Computed values

formula	case	method	remark	energy relative to the monoclinic film [meV per formula unit]
polar orthorhombic (Pca21) ZrO$_2$ with Mg on 6.25% of the cation sites and compensating vacancies on 3.12% of the O sites	film constrained in plane to the (001) net of the polar phase, biaxially strained by -2%, own lowest-energy orientation, alloy modeled by one Zr$_{30}$Mg$_2$O$_{62}$ SQS	DFT (PBEsol)	not checked against measurements	16.9
antipolar orthorhombic (Pbca) Hf0.5Zr0.5O2 with Ga on 12.5% of the cation sites and compensating vacancies on 3.12% of the O sites	clamped to the polar phase's (111) plane at -2% biaxial strain, in its own lowest orientation, one quasi-random Hf14Zr14Ga4O62 cell	DFT (r2SCAN)	not checked against measurements; the monoclinic phase is strongly distorted	35.2
antipolar orthorhombic (Pbca) HfO2 with Al on 12.5% of the cation sites and compensating vacancies on 3.12% of the O sites	clamped to the polar phase's (111) plane at +2% biaxial strain, in its own lowest orientation, one quasi-random Hf28Al4O62 cell	DFT (LDA)	not checked against measurements; the monoclinic phase is strongly distorted	-0.3
tetragonal polymorph of HfO$_2$ (P42/nmc) with 6.25% of its cation sites taken by Al and 6.25% by Ta	film constrained in plane to the (001) net of the polar phase, biaxially strained by +2%, own lowest-energy orientation, alloy modeled by one Hf$_{28}$Al$_2$Ta$_2$O$_{64}$ SQS	DFT (LDA)	the same calculation in r2SCAN+rVV10 missed its lab check; the tetragonal cell is distorted, and is tetragonal only on average	104.1